Relaxed structures from a DFT study of interstitial H near the interface of amorphous Al2O3 on amorphous Si3N4

They can include metastable forms and reference structures, such as a clean host or a free molecule. Learned potentials proposed many of the starting structures, and made any amorphous part.

A periodic cell (Al52HN72O78Si54, net moment 1 μB), relaxed in r2SCAN:
257
Lattice="11 0 0 0 11 0 0 0 22.616" pbc="T T T"
Si 0.875 6.193 0.135
Si 5.837 1.141 0.214
N 6.615 2.683 0.216
O 0.106 4.735 0.24
N 4.517 4.84 0.266
N 10.732 1.924 0.407
N 0.126 10.233 0.438
O 0.018 7.517 0.514
Si 5.992 4.197 0.749
Si 10.139 8.886 0.709
Al 2.005 9.901 0.743
N 2.275 3.224 0.785
Al 8.795 2.367 0.947
O 8.609 0.567 1.096
Si 3.171 1.745 1.06
N 2.173 6.027 1.218
N 1.974 0.615 1.338
Si 3.145 4.612 1.266
Si 3.293 7.321 1.403
N 6.899 9.142 1.367
Si 0.304 0.656 1.506
N 8.778 6.042 1.671
N 6.072 0.587 1.801
N 2.473 8.685 2.018
Si 7.498 10.709 1.974
N 6.41 4.661 2.341
N 9.506 8.997 2.261
N 4.684 7.003 2.379
N 4.046 1.894 2.533
Si 5.848 8.358 2.503
Si 8.65 7.505 2.62
N 8.828 3.176 2.678
Si 8.122 4.751 2.651
Si 4.892 0.412 3.041
N 3.642 4.504 2.98
N 10.922 0.329 3.144
N 4.825 9.593 3.12
Si 5.077 5.467 3.165
N 7.082 7.49 3.331
H 0.934 5.366 3.479
Si 3.179 9.303 3.455
Si 9.695 10.141 3.587
N 8.091 10.802 3.627
Si 3.385 2.941 3.711
N 1.674 2.519 3.942
N 2.861 10.969 3.904
Si 1.339 0.828 4.049
N 9.495 7.243 4.05
N 0.314 4.94 4.159
Si 8.817 3.107 4.429
N 8.409 4.987 4.447
N 5.61 0.747 4.538
Si 10.017 5.837 4.739
Si 7.168 6.481 4.713
N 5.665 5.656 4.786
Si 7.211 0.46 4.966
Si 0.727 3.505 4.999
N 2.71 8.804 5.087
N 10.037 9.519 5.161
N 7.661 2.225 5.305
N 4.025 2.804 5.334
N 10.208 2.888 5.492
Si 9.297 8.016 5.619
Si 2.728 10.498 5.613
N 1.167 0.254 5.686
Si 4.905 1.412 5.904
N 7.588 7.519 5.981
N 10.171 6.659 6.242
N 7.184 10.346 6.328
Si 5.176 5.575 6.431
Si 10.863 10.446 6.364
N 1.508 3.723 6.486
Si 2.894 7.843 6.459
N 3.832 0.298 6.622
Si 3.185 3.455 6.688
N 4.583 7.277 6.689
Si 7.165 2.978 6.834
N 9.709 0.555 7.001
N 3.753 4.989 7.019
Si 7.131 8.71 7.087
N 6.041 1.708 7.192
Si 10.007 2.211 7.197
N 1.779 6.738 7.205
N 6.286 4.475 7.285
Si 8.342 10.732 7.53
Si 0.11 6.5 7.596
N 8.764 9.02 7.641
N 0.394 9.436 7.637
N 8.62 2.975 7.826
N 3.122 9.016 7.78
N 3.484 2.542 8.112
Si 0.894 3.907 8.122
Si 3.535 0.85 8.229
Si 2.895 5.86 8.225
Si 4.494 8.041 8.218
N 0.258 2.373 8.448
N 10.724 5.053 8.471
N 6.117 8.485 8.527
Si 10.113 8.856 8.644
Si 1.788 9.673 8.629
N 2.047 0.335 8.817
Si 6.263 1.204 8.847
N 7.609 0.118 9.025
N 2.148 4.596 9.04
N 10.56 7.332 9.002
Si 6.072 4.195 9.095
N 3.733 6.924 9.345
N 4.777 0.551 9.396
Si 8.309 3.361 9.513
N 6.721 2.655 9.571
Si 3.265 3.444 9.59
Si 1.177 1.541 9.695
N 7.517 4.955 9.689
N 4.646 4.347 10
Si 10.709 5.98 9.979
N 9.87 9.804 9.979
N 1.548 9.144 10.241
Si 6.096 8.467 10.28
Si 8.342 10.38 10.423
N 2.314 2.489 10.626
Al 3 8.113 10.709
N 9.389 3.069 10.8
O 6.082 6.815 10.779
N 4.602 9.14 10.791
N 0.256 0.84 10.968
O 9.447 5.779 11.041
O 0.915 6.007 11.035
Si 7.711 5.994 11.007
Si 0.269 10.063 10.951
Si 4.536 10.869 10.956
Al 4.537 5.827 11.056
N 7.395 9.116 11.144
Si 9.838 1.63 11.603
N 8.634 0.47 11.663
O 3.189 0.161 11.859
O 3.401 6.91 11.96
N 5.661 0.386 12.14
Al 9.315 4.289 12.19
Al 2.651 1.787 12.311
O 10.989 9.582 12.422
O 7.654 4.989 12.467
O 4.939 5.181 12.811
Al 1.038 5.794 12.758
Al 7.359 0.255 12.884
Al 7.379 8.322 12.866
O 4.02 2.749 13.087
O 9.913 2.293 13.207
O 10.626 4.729 13.226
O 2.012 4.394 13.346
Al 5.356 1.713 13.438
Al 4.857 10.157 13.445
Al 4.312 7.214 13.486
O 6.163 7.221 13.505
O 1.468 1.691 13.722
O 1.183 7.177 13.727
Al 9.958 9.699 13.731
Al 6.507 5.466 13.804
O 8.924 8.233 13.796
O 7.085 1.719 13.942
Al 0.579 3.323 13.88
Al 3.694 4.373 13.943
O 3.943 8.829 13.931
O 6.677 9.765 13.861
O 8.768 10.885 14.245
O 4.5 0.531 14.483
Al 8.833 1.709 14.791
O 3.814 6.134 14.799
O 0.302 9.841 14.9
Al 1.023 0.52 15.039
Al 0.904 8.179 15.031
O 7.875 5.95 15.105
O 5.958 4.256 15.157
Al 8.832 7.396 15.391
O 8.753 3.398 15.503
Al 7.494 10.228 15.529
O 10.53 1.238 15.711
O 0.54 3.571 15.671
O 3.39 3.638 15.662
O 10.543 7.372 15.964
O 2.349 0.117 16.121
Al 4.268 0.229 16.197
Al 7.474 4.544 16.172
O 2.208 8.259 16.222
Al 3.114 6.744 16.251
O 8.125 8.746 16.331
O 8.192 0.839 16.419
O 6.053 10.651 16.433
Al 4.953 3.432 16.494
Al 10.069 3.556 16.65
O 1.769 5.659 16.614
Al 1.967 3.904 16.665
O 4.901 1.73 16.884
Al 0.18 6.268 17.183
Al 9.912 0.786 17.336
Al 6.644 1.276 17.265
Al 2.336 9.706 17.27
O 6.841 3.159 17.359
O 9.792 5.169 17.375
O 6.814 5.646 17.579
O 3.993 10.085 17.596
O 4.167 6.803 17.659
O 9.605 2.466 17.974
O 4.57 4.132 18.09
O 9.558 10.172 18.069
Al 5.863 6.947 18.233
Al 8.208 8.937 18.205
O 1.495 3.409 18.306
O 6.372 8.586 18.31
O 0.485 0.782 18.359
O 1.339 9.257 18.608
Al 5.431 10.086 18.624
Al 6.329 4.282 18.73
O 6.722 0.373 18.833
O 0.807 6.425 18.812
O 8.97 7.434 18.824
Al 9.193 5.746 19.348
Al 3.662 6.217 19.294
Al 10.97 10.269 19.276
Al 1.478 1.894 19.398
Al 9.222 3.13 19.527
Al 4.024 3.358 19.64
O 7.92 4.445 19.613
O 3.269 1.778 19.677
O 10.348 4.452 19.789
Al 1.105 4.788 19.897
O 5.365 6.156 19.856
Al 1.271 7.815 19.851
O 2.949 4.781 19.97
O 3.083 7.72 19.987
O 7.988 9.431 20.108
O 5.704 3.41 20.198
O 4.531 10.163 20.158
Al 7.899 0.281 20.29
O 8.128 2.072 20.385
O 10.861 8.768 20.414
O 9.79 0.242 20.451
Al 9.209 8.163 20.597
O 1.412 0.527 20.708
Al 3.334 0.347 20.944
O 1.052 3.132 20.915
O 9.094 6.434 21.078
Al 7.229 3.403 21.214
O 1.154 6.302 21.157
Al 4.099 8.702 21.164
O 5.898 8.096 21.479
Al 10.937 0.512 21.691
O 6.747 0.069 21.788
Al 5.326 6.336 21.828
O 2.882 9.77 21.886
Al 7.067 9.243 22.148
O 6.837 5.276 22.223
O 8.79 3.741 22.29
O 8.873 8.758 22.286
N 4.188 1.214 22.392
Al 8.716 5.493 22.52
O 3.886 7.432 22.476
Si 0.785 3.25 22.559

A periodic cell (Al52HN72O78Si54, net moment 1 μB), relaxed in r2SCAN:
257
Lattice="11 0 0 0 11 0 0 0 22.616" pbc="T T T"
Si 0.82 6.186 0.111
Si 5.835 1.133 0.215
N 6.59 2.683 0.202
O 0.124 4.721 0.277
N 4.503 4.846 0.275
N 10.742 1.92 0.412
N 0.126 10.227 0.442
O 0.039 7.519 0.543
Si 5.993 4.193 0.746
Si 10.132 8.89 0.714
N 2.284 3.206 0.807
Al 1.994 9.887 0.757
Al 8.816 2.368 0.954
O 8.619 0.566 1.085
Si 3.176 1.717 1.076
N 1.973 0.599 1.345
Si 3.195 4.54 1.303
N 2.126 6.001 1.35
Si 3.33 7.347 1.433
N 6.909 9.139 1.366
Si 0.304 0.651 1.515
N 8.772 6.048 1.651
N 6.088 0.588 1.802
N 2.47 8.671 2.046
Si 7.514 10.705 1.969
N 6.431 4.659 2.327
H 1.614 5.886 2.254
N 9.507 9 2.262
N 4.708 6.998 2.378
N 4.054 1.886 2.543
Si 5.873 8.362 2.515
Si 8.153 4.744 2.648
Si 8.652 7.502 2.613
N 8.843 3.166 2.669
Si 4.914 0.411 3.041
N 3.681 4.49 2.987
N 10.924 0.331 3.15
N 4.829 9.591 3.112
Si 5.119 5.457 3.173
N 7.093 7.487 3.345
Si 3.188 9.312 3.477
Si 9.704 10.138 3.591
N 8.098 10.79 3.623
Si 3.382 2.927 3.731
N 2.852 10.97 3.902
N 1.69 2.524 3.959
N 9.502 7.227 4.029
Si 1.334 0.853 4.06
N 0.416 4.976 4.071
Si 8.859 3.115 4.428
N 8.44 4.984 4.427
N 5.62 0.731 4.545
Si 10.174 5.84 4.666
Si 7.241 6.442 4.711
N 5.705 5.645 4.786
Si 7.227 0.446 4.965
Si 0.727 3.604 4.956
N 2.744 8.813 5.114
N 10.057 9.511 5.156
N 7.687 2.207 5.284
N 4.035 2.8 5.347
N 10.244 2.847 5.476
Si 9.349 7.982 5.586
Si 2.726 10.514 5.605
N 1.173 0.27 5.689
Si 4.91 1.401 5.904
N 7.65 7.477 5.992
N 10.276 6.681 6.193
N 7.212 10.317 6.326
Si 5.206 5.547 6.423
Si 10.885 10.44 6.356
N 1.503 3.752 6.496
Si 2.954 7.844 6.479
N 3.831 0.294 6.621
Si 3.174 3.458 6.692
N 4.641 7.263 6.7
Si 7.19 2.928 6.807
N 9.734 0.533 7.016
N 3.789 4.975 7.043
Si 7.189 8.675 7.08
N 6.063 1.661 7.183
Si 10.042 2.195 7.162
N 1.851 6.74 7.222
N 6.29 4.404 7.256
Si 8.367 10.709 7.532
Si 0.174 6.507 7.568
N 0.451 9.45 7.623
N 8.799 9.01 7.654
N 8.633 2.91 7.816
N 3.19 8.996 7.827
N 3.497 2.54 8.117
Si 0.878 3.936 8.131
Si 3.537 0.848 8.223
Si 2.937 5.849 8.246
Si 4.562 8.015 8.234
N 0.264 2.386 8.454
N 10.691 5.078 8.463
N 6.19 8.441 8.55
Si 10.167 8.87 8.618
Si 1.832 9.663 8.633
N 2.057 0.331 8.815
Si 6.275 1.136 8.829
N 7.622 0.06 9.036
Si 6.051 4.091 9.044
N 10.693 7.377 8.955
N 2.15 4.606 9.063
N 4.779 0.504 9.377
N 3.82 6.896 9.377
Si 8.307 3.278 9.485
N 6.718 2.575 9.572
Si 3.264 3.438 9.594
N 7.515 4.846 9.585
Si 1.186 1.542 9.675
N 4.669 4.321 9.999
Si 10.586 6.049 9.95
N 9.914 9.79 9.977
Si 6.189 8.459 10.292
N 1.606 9.154 10.262
Si 8.385 10.345 10.433
N 2.332 2.461 10.622
Al 3.069 8.126 10.701
N 9.364 3.102 10.825
O 6.282 6.771 10.833
N 4.694 9.121 10.824
Si 7.676 5.788 10.903
O 9.22 6.25 10.905
Si 4.58 10.864 10.948
N 0.271 0.84 10.96
Si 0.302 10.052 10.958
Al 4.577 5.811 11.056
O 0.728 5.932 11.059
N 7.471 9.071 11.2
Si 9.847 1.618 11.561
N 8.644 0.467 11.653
O 3.241 0.121 11.911
O 3.441 6.915 11.947
N 5.674 0.445 12.129
Al 2.64 1.768 12.307
O 7.667 5.016 12.433
O 10.99 9.605 12.434
Al 9.202 4.003 12.456
O 4.966 5.158 12.792
Al 0.928 5.809 12.765
Al 7.357 0.316 12.885
Al 7.299 8.459 12.977
O 3.975 2.774 13.065
O 9.83 2.329 13.188
O 1.976 4.452 13.347
O 10.55 4.729 13.264
Al 5.352 1.787 13.433
Al 4.749 10.259 13.414
Al 4.281 7.285 13.488
O 6.139 7.253 13.48
O 1.426 1.71 13.706
O 1.143 7.208 13.698
Al 9.938 9.715 13.731
Al 6.481 5.498 13.813
O 8.875 8.262 13.805
O 7.092 1.785 13.925
Al 0.614 3.369 13.909
Al 3.672 4.404 13.923
O 3.903 8.892 13.923
O 6.609 9.852 13.895
O 8.739 10.905 14.241
O 4.487 0.614 14.494
Al 8.803 1.709 14.837
O 3.802 6.166 14.767
O 0.272 9.853 14.911
Al 0.994 0.534 15.041
Al 0.885 8.191 15.025
O 7.853 5.966 15.083
O 5.947 4.28 15.157
Al 8.816 7.41 15.401
O 8.748 3.423 15.492
O 3.38 3.667 15.648
Al 7.457 10.255 15.556
O 10.495 1.25 15.711
O 0.54 3.574 15.692
O 10.528 7.379 15.962
O 2.33 0.132 16.107
Al 4.24 0.263 16.207
Al 7.461 4.562 16.173
Al 3.109 6.754 16.241
O 2.197 8.269 16.206
O 8.097 8.762 16.335
O 8.159 0.85 16.43
Al 4.939 3.449 16.491
O 6.017 10.675 16.459
O 1.763 5.671 16.611
Al 10.057 3.574 16.662
Al 1.971 3.913 16.684
O 4.866 1.754 16.922
Al 0.177 6.284 17.19
Al 6.612 1.294 17.296
Al 2.309 9.717 17.258
Al 9.894 0.791 17.352
O 6.826 3.17 17.351
O 9.783 5.185 17.39
O 6.824 5.655 17.585
O 4.169 6.811 17.642
O 3.958 10.108 17.603
O 9.586 2.474 17.972
O 4.562 4.156 18.09
O 9.521 10.179 18.091
Al 5.859 6.956 18.223
Al 8.183 8.934 18.214
O 1.492 3.417 18.33
O 6.354 8.598 18.318
O 0.466 0.774 18.363
O 1.316 9.251 18.597
Al 5.402 10.094 18.622
Al 6.332 4.289 18.732
O 0.811 6.415 18.826
O 8.956 7.438 18.835
O 6.704 0.371 18.851
Al 9.192 5.734 19.338
Al 3.657 6.201 19.267
Al 10.951 10.259 19.284
Al 1.466 1.881 19.407
Al 9.25 3.107 19.558
Al 4.019 3.346 19.629
O 7.926 4.426 19.621
O 3.26 1.768 19.686
O 10.357 4.453 19.803
Al 1.276 7.822 19.829
Al 1.12 4.759 19.879
O 5.359 6.162 19.854
O 2.961 4.774 19.985
O 3.079 7.71 19.972
O 5.699 3.403 20.188
O 7.944 9.405 20.156
O 4.513 10.146 20.166
Al 7.885 0.267 20.302
O 8.128 2.053 20.397
O 10.861 8.748 20.421
O 9.772 0.2 20.473
Al 9.204 8.151 20.601
O 1.402 0.512 20.711
Al 3.327 0.336 20.95
O 1.076 3.136 20.937
O 9.099 6.423 21.081
Al 7.223 3.384 21.203
O 1.2 6.283 21.181
Al 4.065 8.683 21.166
O 5.824 8.082 21.55
Al 10.926 0.508 21.695
O 6.734 0.061 21.796
Al 5.292 6.313 21.809
O 2.873 9.755 21.904
Al 7.056 9.23 22.137
O 6.809 5.274 22.209
O 8.778 3.744 22.299
O 8.874 8.73 22.296
N 4.183 1.193 22.403
Al 8.662 5.497 22.512
O 3.757 7.357 22.468
Si 0.798 3.236 22.57

A periodic cell (Al52HN72O78Si54, charge +1), relaxed in r2SCAN:
257
Lattice="11 0 0 0 11 0 0 0 22.616" pbc="T T T"
Si 0.818 6.182 0.106
Si 5.835 1.127 0.216
N 6.59 2.677 0.201
O 0.125 4.713 0.258
N 4.505 4.842 0.268
N 10.74 1.911 0.403
N 0.124 10.219 0.439
O 0.027 7.512 0.527
Si 5.992 4.187 0.748
Si 10.124 8.886 0.712
N 2.286 3.201 0.787
Al 1.994 9.879 0.756
Al 8.815 2.362 0.953
O 8.616 0.56 1.084
Si 3.176 1.71 1.071
N 1.971 0.594 1.333
Si 3.194 4.534 1.297
N 2.125 5.997 1.341
Si 3.333 7.341 1.431
N 6.906 9.133 1.375
Si 0.303 0.644 1.514
N 8.773 6.041 1.647
N 6.085 0.58 1.801
N 2.472 8.664 2.042
Si 7.513 10.702 1.975
H 1.615 5.882 2.247
N 6.431 4.653 2.325
N 9.503 8.993 2.26
N 4.71 6.989 2.375
N 4.052 1.879 2.539
Si 5.874 8.353 2.525
Si 8.154 4.738 2.649
Si 8.655 7.492 2.616
N 8.845 3.161 2.666
Si 4.909 0.403 3.042
N 3.679 4.483 2.98
N 10.925 0.324 3.147
N 4.828 9.582 3.117
Si 5.118 5.449 3.174
N 7.096 7.476 3.348
Si 3.187 9.303 3.479
Si 9.704 10.131 3.592
N 8.098 10.784 3.626
Si 3.381 2.921 3.73
N 2.851 10.962 3.9
N 1.691 2.516 3.958
N 9.514 7.218 4.026
Si 1.333 0.847 4.062
N 0.421 4.968 4.071
Si 8.861 3.107 4.426
N 8.441 4.978 4.426
N 5.62 0.725 4.544
Si 10.18 5.831 4.668
Si 7.24 6.432 4.716
N 5.702 5.637 4.787
Si 7.226 0.44 4.968
Si 0.729 3.596 4.957
N 2.744 8.806 5.118
N 10.057 9.504 5.158
N 7.688 2.2 5.282
N 4.035 2.796 5.347
N 10.246 2.838 5.476
Si 9.354 7.971 5.581
Si 2.726 10.508 5.604
N 1.173 0.262 5.69
Si 4.91 1.396 5.903
N 7.654 7.471 5.993
N 10.278 6.672 6.196
N 7.213 10.312 6.331
Si 5.204 5.539 6.424
Si 10.886 10.43 6.359
N 1.503 3.744 6.501
Si 2.953 7.839 6.485
N 3.829 0.288 6.621
Si 3.174 3.452 6.694
N 4.641 7.255 6.703
Si 7.191 2.921 6.803
N 9.738 0.525 7.021
N 3.788 4.968 7.05
Si 7.196 8.669 7.082
N 6.064 1.655 7.184
Si 10.047 2.186 7.16
N 1.849 6.739 7.24
N 6.29 4.396 7.255
Si 8.369 10.705 7.536
Si 0.169 6.502 7.577
N 0.453 9.439 7.628
N 8.797 9.009 7.667
N 8.637 2.903 7.811
N 3.196 8.989 7.835
N 3.499 2.534 8.121
Si 0.882 3.929 8.136
Si 3.536 0.841 8.221
Si 4.568 8.006 8.235
Si 2.937 5.842 8.253
N 0.267 2.379 8.461
N 10.695 5.07 8.475
N 6.195 8.432 8.557
Si 10.167 8.868 8.624
Si 1.835 9.655 8.636
N 2.059 0.323 8.822
Si 6.277 1.131 8.829
N 7.626 0.059 9.044
Si 6.051 4.083 9.039
N 10.671 7.368 8.966
N 2.154 4.598 9.073
N 4.781 0.495 9.374
N 3.831 6.889 9.387
Si 8.31 3.27 9.475
N 6.721 2.57 9.574
Si 3.271 3.431 9.598
N 7.519 4.84 9.576
Si 1.191 1.537 9.679
N 4.676 4.314 10.005
Si 10.591 6.039 9.957
N 9.924 9.794 9.983
Si 6.201 8.453 10.296
N 1.613 9.149 10.269
Si 8.394 10.345 10.437
N 2.344 2.45 10.63
Al 3.076 8.123 10.702
N 9.369 3.096 10.817
N 4.707 9.116 10.847
Si 7.673 5.763 10.904
O 9.23 6.193 10.942
O 6.3 6.763 10.852
Si 4.592 10.861 10.943
N 0.281 0.841 10.976
Si 0.311 10.05 10.963
Al 4.577 5.809 11.052
O 0.737 5.934 11.065
N 7.483 9.064 11.204
Si 9.851 1.618 11.562
N 8.657 0.458 11.667
O 3.264 0.105 11.944
O 3.444 6.912 11.954
N 5.683 0.454 12.12
Al 2.648 1.763 12.314
Al 9.232 4.033 12.418
O 7.663 4.992 12.441
O 0.005 9.599 12.442
O 4.97 5.162 12.799
Al 0.944 5.815 12.768
Al 7.357 0.32 12.885
Al 7.294 8.474 12.98
O 3.983 2.776 13.077
O 9.833 2.349 13.187
O 10.559 4.741 13.27
Al 5.355 1.78 13.425
O 1.981 4.449 13.351
Al 4.716 10.266 13.386
Al 4.291 7.285 13.489
O 6.152 7.254 13.486
O 1.428 1.712 13.712
O 1.155 7.204 13.715
Al 9.933 9.728 13.72
Al 6.485 5.498 13.813
O 8.874 8.272 13.804
O 7.09 1.797 13.921
Al 0.612 3.371 13.908
Al 3.676 4.408 13.925
O 3.916 8.888 13.943
O 6.609 9.864 13.893
O 8.741 10.916 14.248
O 4.488 0.614 14.488
Al 8.8 1.72 14.833
O 3.812 6.169 14.774
O 0.262 9.864 14.913
Al 0.99 0.539 15.043
Al 0.88 8.203 15.025
O 7.86 5.97 15.084
O 5.953 4.28 15.156
Al 8.813 7.421 15.396
O 8.748 3.428 15.496
Al 7.457 10.262 15.552
O 10.497 1.266 15.711
O 0.544 3.582 15.69
O 3.382 3.675 15.653
O 10.524 7.386 15.961
O 2.329 0.137 16.105
Al 4.249 0.265 16.199
Al 7.464 4.568 16.177
Al 3.103 6.765 16.235
O 2.191 8.277 16.206
O 8.095 8.767 16.332
O 8.16 0.863 16.43
Al 4.943 3.459 16.494
O 6.021 10.684 16.457
O 1.762 5.681 16.618
Al 10.062 3.569 16.656
Al 1.972 3.926 16.681
O 4.872 1.762 16.908
Al 0.168 6.288 17.186
Al 9.896 0.797 17.348
Al 6.614 1.302 17.295
Al 2.316 9.724 17.257
O 6.825 3.183 17.357
O 9.784 5.182 17.375
O 6.811 5.668 17.57
O 4.163 6.816 17.638
O 3.964 10.114 17.595
O 9.592 2.478 17.973
O 4.553 4.164 18.088
O 9.537 10.183 18.073
Al 5.853 6.965 18.22
Al 8.19 8.943 18.214
O 1.495 3.417 18.318
O 6.354 8.602 18.308
O 0.473 0.787 18.355
O 1.32 9.257 18.591
Al 5.406 10.098 18.622
Al 6.32 4.311 18.735
O 6.702 0.38 18.849
O 0.788 6.42 18.824
O 8.961 7.436 18.821
Al 9.198 5.746 19.345
Al 3.662 6.199 19.265
Al 10.959 10.271 19.279
Al 1.476 1.883 19.404
Al 9.215 3.132 19.534
Al 4.019 3.348 19.631
O 7.918 4.45 19.608
O 3.265 1.769 19.679
O 10.349 4.447 19.791
O 5.364 6.158 19.842
Al 1.272 7.825 19.828
Al 1.111 4.761 19.881
O 2.952 4.775 19.973
O 3.076 7.704 19.964
O 7.967 9.417 20.116
O 5.698 3.41 20.184
O 4.51 10.141 20.16
Al 7.888 0.273 20.3
O 8.123 2.065 20.38
O 10.861 8.758 20.413
O 9.781 0.228 20.458
Al 9.205 8.161 20.595
O 1.403 0.507 20.699
O 1.057 3.12 20.916
Al 3.326 0.33 20.95
O 9.101 6.429 21.077
Al 7.218 3.388 21.209
O 1.197 6.281 21.174
Al 4.065 8.679 21.163
O 5.831 8.081 21.537
Al 10.933 0.495 21.696
O 6.74 0.054 21.79
Al 5.297 6.312 21.819
O 2.867 9.746 21.896
O 6.811 5.268 22.202
Al 7.047 9.229 22.159
O 8.778 3.74 22.286
O 8.866 8.743 22.284
N 4.185 1.186 22.397
Al 8.665 5.494 22.51
O 3.767 7.353 22.463
Si 0.796 3.225 22.561
